The reaction [C4H9S]* + Ru(tmm)(CO)3 → [C4H9S]Ru(tmm)(CO)2* + CO (Ru(tmm)(CO)3 = tricarbonyl(trimethylenemethane)ruthenium) at a full inhibitor layer of butanethiol (bound by BuSH → C4H9S* + ½ H2; 6.1 per nm²) on clean W(110) surface (1.48 nm² cell, gas at 10 Pa) was studied in transition-state theory on optB88-vdW//r2SCAN+rVV10 (remark: not checked against measurements; from a constrained structure, not a true saddle; the final products' energy is unknown; with estimated vibrations), where its log10 of the net rate per site in s⁻¹, ignoring competing reactions (150 °C) equals -99.4, its log10 of the net rate per site in s⁻¹, ignoring competing reactions (250 °C) equals -81.0 and its log10 of the net rate per site in s⁻¹, ignoring competing reactions (350 °C) equals -68.5.